Computed values

According to rev-vdW-DF2, a sheet of In2SbCl (P-6m2) (1 layer) has a mean nearest-neighbour distance of 2.898 Å, a thickness d from the bottommost to the topmost atom of 3.770 Å and a lattice constant a of 4.900 Å.
According to LDA, the (010) facet of palladium nickel silicide PdNiSi₂ (#11) (thickness t = 10.1 Å) has a mean nearest-neighbour distance of 2.270 Å, a slab thickness d between the centres of the outermost atoms of 8.309 Å and a shortest interatomic distance d_min of 2.181 Å.
At the PBE level, the (100) surface of Cs2ZrPAs (Immm) (10.4 Å film) shows a mean nearest-neighbour distance of 2.920 Å, a slab thickness d between the centres of the outermost atoms of 9.117 Å and a shortest interatomic distance d_min of 2.398 Å.
According to PBEsol, the (100) facet of HfTa₄C₅ (tetratantalum hafnium pentacarbide) (#12) (thickness t = 18.2 Å) has a mean nearest-neighbour distance of 2.156 Å, a slab thickness d between the centres of the outermost atoms of 17.08 Å and a shortest interatomic distance d_min of 2.005 Å.